Computed values

Within r2SCAN+rVV10, the InP(110) surface carrying 10.9 adsorbed bromine atoms per nm², with no adsorbates beforehand (surface unit cell of 1.47 nm²) (remark: a rebuilt layer, which a real surface needn't reach; from a provisional projection) is found to have an ICOHP(Br-In), mean for added Br bonded to 1 In of -5.36 eV and a mean bromine–indium bond order (ICOBI) for added bromine bound to 1 In of 0.89.